With PET-OMat-S (machine-learned potential), we obtain for CoLi7 (Fm-3m, No. 225) (remark: not the ground state) a cell volume per atom of 16.2 Å3/atom.

Calculations on Y2SnTe4 (Cm, No. 8) (at p = 1 GPa) with GLLB-SC yield a theoretical E_gap of 1.19 eV.

Calculations on Ta6NbMo5 (Immm, No. 71) with r2SCAN yield a mass per unit volume of 13.62 g/cm^3, an average nearest-neighbor distance of 2.782 angstrom, a unit-cell parameter a of 4.565 angstrom, a unit-cell edge length b of 6.462 angstrom, a lattice constant c of 13.71 angstrom and an average of the 8 shortest interatomic distances from the Nb site of 2.822 angstrom.

With r2SCAN, we obtain for CaMn2As2 (P-3m1) (remark: not the ground state; doubtful) a cell volume per atom of 22.4 Å3/atom.